{"formula": "amorphous Si44O66 cell representing SiOₓ at x = 1.5", "case": "one Ar atom, at one cell's bottleneck, in a ring of 10 Si and 9 O atoms, centred 2.53 Å from the nearest atom of the undisturbed glass, closest contact Ar to O 2.73 Å", "xc": "PBE0-D3(BJ) on r2SCAN+rVV10 geometries", "remark": "not checked against measurements; the glass is a bond-switching model", "permeation activation energy EP (maximum along the most favorable pathway through the glass, measured from the free gas) [eV]": 0.34, "energy barrier for diffusion along the easiest path through the glass (highest point minus lowest-energy site) [eV]": 0.56}
{"formula": "GeS2 (amorphous)", "case": "one CH4 molecule, at the bottleneck in one periodic cell, closest contact 2.63 Å between H of the gas and S of the glass, opening centred 2.3 Å from the nearest atom of the undisturbed structure", "xc": "PBE0-D3(BJ) on r2SCAN+rVV10 geometries", "remark": "not checked against measurements; a learned potential made the glass; the top is approximate, as no saddle converged", "permeation activation energy EP (maximum along the most favorable pathway through the glass, measured from the free gas) [eV]": 0.36, "energy barrier for diffusion along the easiest path through the glass (highest point minus lowest-energy site) [eV]": 0.71}
{"formula": "GeSe2 (amorphous)", "case": "one HF molecule, at one cell's bottleneck, in a ring of 10 Ge and 10 Se atoms, centred 2.55 Å from the nearest atom of the undisturbed glass, closest contact H to Se 2.11 Å", "xc": "rev-vdW-DF2 on r2SCAN+rVV10 geometries", "remark": "not checked against measurements; a learned potential made the glass", "permeation activation energy EP (maximum along the most favorable pathway through the glass, measured from the free gas) [eV]": 0.00, "energy barrier for diffusion along the easiest path through the glass (highest point minus lowest-energy site) [eV]": 0.41}
{"formula": "Zr2Al2O7 (amorphous)", "case": "one H2 molecule, at one cell's bottleneck, in a ring of 2 Al, 3 Zr and 5 O atoms, centred 1.23 Å from the nearest atom of the undisturbed glass, closest contact H to O 1.71 Å", "xc": "r2SCAN+rVV10", "remark": "not checked against measurements; a learned potential made the glass; bonds of the glass change; for the intact gas, which may also react with the glass; one of the path's saddles is unconfirmed, so the barrier may be too low; a lower path may be missing", "permeation activation energy EP (maximum along the most favorable pathway through the glass, measured from the free gas) [eV]": 2.25, "energy barrier for diffusion along the easiest path through the glass (highest point minus lowest-energy site) [eV]": 1.89, "change in the permeation barrier due to zero-point motion [eV]": 0.18}